cobalt iron silicide (Co<sub>2</sub>FeSi) (Fm-3m) was studied in LDA, where its net magnetic moment μ equals 1.27 μ_B/atom. When Co2FeSi (Fm-3m) is measured, the saturation moment per atom is 1.5 μB (L2_1, 5 K, bulk, prepared at 1000 C).

ilmenite-type LiNbO<sub>3</sub> (R-3) was studied in PBEsol, where its static relative permittivity equals 21.9. Measurements on LiNbO3 (R3c) find a static permittivity of 28 (single crystal, 298 K, component along modulating field).

Within PBE, a (10-10)-oriented slab of Sc<sub>2</sub>Al intermetallic (approximately 13 Å thick, with Zr on the outermost Sc sites) is found to have a calculated E<sub>gap</sub> of 0.00 eV.

ordered W<sub>0.75</sub>Mo<sub>0.25</sub>SSe (P1) was studied in PBE0@PBE, where its calculated largest energy gap near the Fermi level equals 1.908 eV and its calculated HOMO-LUMO energy gap ΔE<sub>HL</sub> equals 1.908 eV.

tantalum sulfide (TaS<sub>2</sub>) (R-3m) was studied in SevenNet-0 (machine-learned potential) (remark: doubtful: it includes the strain energy of another functional's geometry), where its enthalpy of formation equals -1.02 eV atom⁻¹. Experimentally, TaS2 (hexagonal) has a formation enthalpy of -354 kJ/mol (298 K).

Within PBEsol, a neutral Ti vacancy in rock-salt TiN (Fm-3m) (32-atom cell) is found to have a mean outward NN displacement Δr around the defect of 0.035 Å and a max. displacement of host atoms of 0.060 Å.

Within HSEsol, a two-dimensional (2D) nanosheet of ordered GeSe<sub>0.5</sub>S<sub>0.5</sub> is found to have a calculated E<sub>gap</sub> of 1.87 eV.

zirconium ruthenium phosphide (ZrRuP) (P31m) was studied in PBE, where its density of states within about 0.4 eV of the Fermi energy equals 0.524 states/eV per atom.